Calculated properties

[r2SCAN] amorphous In-Zn oxide (In:Zn = 2:1), In atom (bonded to 6 O; 3.85 Å from the defect) at interstitial H (charge -1; as a hydroxyl; nearest metals In at 2.2 Å, In at 2.5 Å, Zn at 2.5 Å, In at 2.9 Å and Zn at 3.2 Å) (remark: not checked against measurements; a learned potential made the glass; it may ionize in a larger cell; metals trap two of the electrons, and in HSE06 such forms are almost never as stable as charge +1; without the cell's charged background, about 0.2 eV higher per unit of positive charge; with the core hole its sign may differ): initial-state In 1s binding-energy shift (relative to its element's mean in the defect-free film) = -0.34 eV, initial-state In 1s binding-energy shift (relative to the same atom without the defect) = 0.04 eV
[PBEsol ΔSCF on r²SCAN+rVV10 geometries] Ru(0001) surface with a 1/4 ML p(2×2) oxygen adlayer in hcp hollow sites, C atom (bonded to H and C, and to 2 Ru of the surface; one of 2 alike) of intact adsorbed C2H2, coverage 0.99 per nm² (remark: not checked against measurements): core-level C 1s binding-energy shift (relative to C bonded to H and C in gaseous C2H2, after adding the adsorbate-free surface's work function) = -2.56 eV
[PBEsol ΔSCF on r²SCAN+rVV10 geometries] bare β-Ga2O3(010), surface Ga atom (bonded to 5 O; 1.7 Å below the adsorbate-free surface's top heavy atom) beside reacted AlCl3 (split into AlCl2 (on Ga and O) and Cl (on Ga)), coverage 0.73 per nm² (remark: its lab check passed, but had no case like this; the surface is metastable, as it has a lower form; other products may be lower): core-level Ga 2p3/2 binding-energy shift (relative to the substrate's own line) = 0.53 eV
[collision-limit rate theory on CCSD(T)//ωB97X-D3(BJ)] Sc(OH)2Br + H2O → Sc(OH)3 + HBr (gas-phase protonolysis) (remark: the same calculation in ωB97M-V missed its lab check on rates; no saddle was found, and the real rate may be far lower; a structure keeps a stray imaginary mode): log10 of an upper bound on the rate constant in cm³ molecule⁻¹ s⁻¹ (100 °C, high-pressure limit) = -16.7, log10 of an upper bound on the rate constant in cm³ molecule⁻¹ s⁻¹ (200 °C, high-pressure limit) = -15.2, log10 of an upper bound on the rate constant in cm³ molecule⁻¹ s⁻¹ (300 °C, high-pressure limit) = -14.1, log10 of an upper bound on the rate constant in cm³ molecule⁻¹ s⁻¹ (400 °C, high-pressure limit) = -13.4
[r2SCAN] wurtzite AlN (P6_3mc, hexagonal), Au_Al center, net spin 2 μB at charge 0 and 1 μB at charge -1 (remark: such values missed their lab check): emission width at 0 K (electron capture at charge 0) = 0.42 eV, emission width at 0 K (hole capture at charge -1) = 0.41 eV
[ωB97M-V/SMD//B3LYP-D4] the aqueous cleavage of the Si-O bond of SiF3-OSiH3 (a cluster model of SiO2) by H3PO4, 1 further explicit water, etchant at 1 mol/L, a second alternative to the lowest path found, associative path (remark: this method missed its lab check): Gibbs energy barrier at 25 °C (largest rise from the reactants or any minimum reached first) = 57.6 kJ/mol
[r²SCAN on HSE06 geometries] HfZrO4 (Pc, monoclinic), Al_Zr-La_Zr pair, polar orthorhombic phase, Hf and Zr in alternate (001) planes, charge -1, spin 1/2, about C1 symmetry, nucleus: La with 8 O at 2.31 to 2.90 Å, part of the defect, 4.48 Å from the atom with the most spin (remark: this charge is never the stable one): net spin on the atom (in its Voronoi cell) = 0.018 electrons
[r²SCAN+rVV10] α-cristobalite SiO2(101) surface with a single-silanol density of 4.9 nm⁻², reaction O-Cr(acac)2* + H2O → O-Cr(OH)(acac)* + Hacac (co-reactant's ligand exchange; following O-H* + Cr(acac)3 → O-Cr(acac)2* + Hacac; the grafted Cr is bonded to one O and one OH of the surface), 1.63 nm² cell (remark: this method missed its lab check on barriers; a lower path may exist; the path ends above the lowest product, and the step's own rise may be far lower; the saddle may be that of another motion): overall barrier (largest rise from any state to a later one, desorption included) = 2.98 eV
[LAK on r²SCAN geometries] amorphous-phase In2O3, O atom (bonded to 4 In; 3.82 Å from the defect) at interstitial H (charge +1; as a hydroxyl; nearest metals In at 2.7 Å, In at 2.7 Å, In at 2.7 Å, In at 3.2 Å and In at 3.8 Å) (remark: such values missed their lab check; a learned potential made the glass; the structure isn't a minimum in HSE06): quadrupole coupling C_Q of ¹⁷O = 1.99 MHz
[ωB97X-D3(BJ)] gaseous Nb(SiH3NC(CH3)3)(N(CH3)2)3(SiH3): dipole moment = 3.96 D
[r²SCAN on r²SCAN+rVV10 geometries] freestanding HfO2 membrane with (001) faces and 6 cation layers, derived from the monoclinic P21/c polymorph, 2×1 cell, bare, doped with 2 Sc for Hf and 1 O vacancy per 53 Å² cell, dopants in the second cation layer (remark: not checked against measurements): solution energy (taking up bixbyite Sc2O3 and giving off monoclinic HfO2) = 0.664 eV per Sc, change on doping in the vacuum-level step (face near the dopants minus far face) = -0.42 eV
[r²SCAN+rVV10 with HSE06 band edges] 2H-MoSe2, Cr_i center (remark: a lower state may be missing; a charge may not be stable; such peaks were too low in GaN): emission peak if radiative (electron capture at charge +2) = 1.16 eV
[r²SCAN ΔSCF on HSE06 geometries] (001)Ge/HfO2 structure, Ge atom (bonded to 1 F at 1.72 Å, 1 O at 1.85 Å and 2 Ge at 2.46 to 2.50 Å; bonded to the added F; 0.6 Å into the Ge from the interface) at a Ge dangling bond (backed by two Ge and one O) with added F (charge 0; 0.2 Å into the amorphous HfO2 from the interface) in a stack (remark: atoms' shifts narrowly missed their lab check; one small model of the interface): core-level Ge 2p binding-energy shift (relative to the mean line inside the Ge without the defect) = 1.33 eV
[LDA] perovskite CaTiO3 with 1 Mg for Ti and 2 Nb for Ti in 8 formula units, lowest arrangement found, stress-free, space group P1, pseudocubic axes a ≤ b ≤ c, single domain at 0 K and fixed strain (remark: the same calculation in r2SCAN+rVV10 missed its lab check; the cell is polar, so this may be a frozen ferroelectric's response; r2SCAN+rVV10 overestimates undoped CaTiO3's permittivity): lowest principal static permittivity = 71.5, middle principal static permittivity = 134, highest principal static permittivity = 183
[LDA on r²SCAN+rVV10 geometries] isolated slab with 8 metal-atom layers built from bulk P42/nmc HfO2 in the (112) orientation, indexed on a 3.6 × 3.6 × 5.2 Å cell, with 3 HCl taken up on each face per 36 Å² cell (remark: not checked against measurements; it may have no barrier to the lower form; only metastable): surface energy (mean of both faces, relative to the crystal and free HCl at 0 K) = -0.6 J/m2, energy relative to the bulk monoclinic (P21/c) phase and free HCl at 0 K = -63.0 meV per cation
[LDA on r²SCAN+rVV10 geometries] FE Hf0.5Zr0.5O2(001) (Pca2_1) between Si-terminated CoSi2(001) plates with no voltage across them, 8 cation planes thick, ordered alloy, fluorite-type CoSi2 strained to fit the film, abrupt single-domain model, polarization counted from cubic fluorite, with 1/2 O added and 1/2 H added for each outermost cation at its top interface, polarized away from the top interface (remark: not checked against measurements; the electrode is strained by up to 5.1%; an electrode reconstructed): shift of the top interface's electron barrier from the stoichiometric interface's = 0.78 eV
[DD-PBE0 on HSE06 geometries] wurtzite GaN, Sc_Ga-F_i pair, charge 0, spin 1/2, about Cs symmetry, nucleus: N with 3 Ga at 1.89 to 1.95 Å and 1 F at 2.17 Å, with the most spin (remark: this charge is never the stable one): isotropic ¹⁴N hyperfine coupling a = 30.2 MHz, axial ¹⁴N hyperfine coupling b (A∥ = a + 2b) = 38.4 MHz, quadrupole coupling eQVzz/h of ¹⁴N = 3.89 MHz, net spin on the atom (in its Voronoi cell) = 0.791 electrons
[r²SCAN ΔSCF on r²SCAN+rVV10 geometries] clean (110) surface of tantalum, C atom (in C4F2; bonded to F and 2 C, and to Ta of the surface) of reacted hexafluorobutadiene (split into 4 × F (on Ta) and C4F2 (on Ta)), coverage 0.81 per nm² (remark: not checked against measurements; other products may be lower): core-level C 1s binding-energy shift (relative to C bonded to 2 C and F in gaseous C4F6, after adding the adsorbate-free surface's work function) = -3.28 eV, initial-state part of the C 1s shift (relative to C bonded to 2 C and F in gaseous C4F6, after adding the adsorbate-free surface's work function) = 0.52 eV, final-state (screening) part of the C 1s shift (relative to C bonded to 2 C and F in gaseous C4F6, after adding the adsorbate-free surface's work function) = -3.80 eV
[r²SCAN+rVV10] Si(111) with a single fluorine atom chemisorbed on each first-layer silicon atom, etch step Cl2(g) → Cl (on a further Si) + Cl (on a further Si), with the surface's Si-Si and Si-Si parted, and Si-F formed (the first reaction of Cl2 near the Si-Si back bond of (*Si)SiF3; once the site has reacted with 2 F2), 1.15 nm² cell (remark: an adsorbed atom starts beneath the surface): Cl-Cl distance at the transition state (a bond that the reaction breaks) = 2.55 Å
[r²SCAN on HSE06 geometries] cubic GaAs, O_As-Si_Ga pair, charge +1, spin 1/2, about C1 symmetry, nucleus: Si with 1 O at 1.62 Å and 3 As at 2.38 to 2.48 Å, part of the defect, 3.96 Å from the atom with the most spin (remark: this charge is never the stable one): net spin on the atom (in its Voronoi cell) = 0.012 electrons
[r²SCAN+rVV10] short-circuited Ru(0001)/HfO2(111)/Ru(0001) capacitor with a polar Pca2_1 film, 6 cation planes thick, hcp Ru strained to fit the film, abrupt single-domain model, polarization counted from cubic fluorite, with 1/2 N added for each outermost cation at its top interface, polarized away from the top interface (remark: not checked against measurements): out-of-plane electric field in the film (negative if it opposes the polarization) = -1.2 MV/cm
[TASK on r²SCAN+rVV10 geometries] 2H-WS2 (P63/mmc) substitutionally doped with carbon to 7.7×10²⁰ cm⁻³ (2.08% of the sulfur sites), bulk layered crystal, periodic array of neutral dopants, at the undoped r2SCAN+rVV10 lattice, no spin-orbit coupling (remark: not checked against measurements): shift on doping of the lowest level into which the conduction band edge splits = 0.030 eV, spectral weight of the lowest level into which the conduction band edge splits = 58 %, shift on doping of the second-lowest level into which the conduction band edge splits = 0.092 eV, spectral weight of the second-lowest level into which the conduction band edge splits = 23 %, shift on doping of the third-lowest level into which the conduction band edge splits = 0.276 eV, spectral weight of the third-lowest level into which the conduction band edge splits = 10 %
[PBE0-D3(BJ)//ωB97X-D3(BJ)] gaseous CoCp(CO)(NCMe), name: (acetonitrile)(carbonyl)(cyclopentadienyl)cobalt (remark: not checked against measurements; the double hybrid and the other functionals disagree; a ground state's spin is unsure; the ion may have a lower form): adiabatic electron affinity (the anion is in loosely held pieces) = 0.88 eV
[PBEsol ΔSCF on HSE06 geometries] polar-oriented Al0.25Ga0.75N with SiO2 overlayers, N atom (bonded to 1 Si at 1.78 Å, 1 Al at 1.99 Å and 2 Ga at 2.01 to 2.02 Å; bonded to the added Si; 1.3 Å into the Al0.25Ga0.75N from the interface at the metal face (0001) of Al0.25Ga0.75N) at a Ga dangling bond (backed by three N) with Si in place of the Ga (charge +1; spin moment 1 μB; 0.8 Å into the Al0.25Ga0.75N from the interface at the metal face (0001) of Al0.25Ga0.75N) in a stack (remark: atoms' shifts narrowly missed their lab check; one small model of the interface): initial-state part of the N 1s shift (relative to the same atom without the defect) = 1.10 eV, final-state (screening) part of the N 1s shift (relative to the same atom without the defect) = -0.03 eV
[r2SCAN] 4H-SiC (P63mc), C on Si's site next to Ga on Si's site, 4H polytype, charge -1, on the Si site with 4 C at 1.89 to 1.90 Å and the Si site with 4 C at 1.88 to 1.89 Å, atom: Ga with 4 C at 1.98 to 2.03 Å, part of the defect: Bader charge of Ga (ground state) = 1.23 e
[optB86b-vdW] AbbA BccB bilayer of GaSe-type In2SSe with an Se/Se interface, atomic planes S-In-In-Se-Se-In-In-S from the bottom, sites lettered from the bottom, anions in capitals (remark: not checked against measurements): valence band maximum relative to the vacuum above = -6.146 eV, conduction band minimum relative to the vacuum above = -5.013 eV
[PBEsol on r²SCAN geometries] interstitially incorporated Ag in amorphous Zn2SiO4, charge -1, Fermi level at mid-gap, mean over cells' lowest sites (remark: not checked against measurements; a learned potential made the glass): solution energy (against bulk Ag) = 2.62 eV, solution energy (against a free Ag atom) = -0.47 eV
[r2SCAN] t-phase HfO2 (space group P42/nmc) with 12.5 cation% Ce, clamped to the polar phase's (111) plane at -2% biaxial strain, in its own lowest orientation, one quasi-random Hf28Ce4O64 cell (remark: the same calculation in r2SCAN+rVV10 missed its lab check; the tetragonal cell is distorted, and is tetragonal only on average): energy relative to the polar Pca21 film = 23.2 meV per formula unit
[rev-vdW-DF2] solid In(C8H7F3NO2)3 (C8H7F3NO2 has SMILES Cc1nc(C=C([O-])C(F)(F)F)oc1C), molecular crystal, space group Pbca, 8 formula units per primitive cell, hypothetical packing copied from the Al analogue: density = 1.803 g/cm³, shortest lattice constant = 16.315 Å, middle lattice constant = 17.986 Å, longest lattice constant = 18.408 Å
[DD-RSH-CAM] orthorhombic PbZrO3, Li_i center (remark: the carriers may be the host's own; a lower state may be missing; a further charge may be stable; this method missed its lab check): only stable charge = 1 e
[PBEsol on HSE06 geometries] θ-Al2O3, F_O-F_O pair, charge -1, spin 1/2, on the O site with 3 Al at a mean 1.83 Å and the O site with 3 Al at a mean 1.79 Å, about C1 symmetry, nucleus: Al with 5 O at 1.88 to 2.04 Å, 2.86 Å from the atom with the most spin: quadrupole coupling eQVzz/h of ²⁷Al = -3.82 MHz, net spin on the atom (in its Voronoi cell) = 0.216 electrons
[rev-vdW-DF2] elementary step SiH3CH3* → CH3* + SiH3* over the Si termination of TaSi2(10-12) covered by an additional 11.8 Si atoms per nm², 1.53 nm² cell: C-Si distance in the transition state (breaking bond) = 2.18 Å, magnitude of the transition state's imaginary frequency (rigid slab) = 280 cm-1, net Bader charge on the adsorbate in the transition state = -0.10 e, zero-point correction to the forward barrier = -0.03 eV